a layer of atomic N on the Cu(100) surface (N coverage of 10.2 atoms/nm²) was studied in BEEF-vdW on rescaled rev-vdW-DF2 geometries (remark: the same calculation in rev-vdW-DF2 missed its lab check on pure metals; metastable, as a structure with two adatoms bonded lies lower), where its mean adsorption energy per N atom (N taken from gaseous NH3 minus 3/2 H2, negative if exothermic) equals 2.16 eV.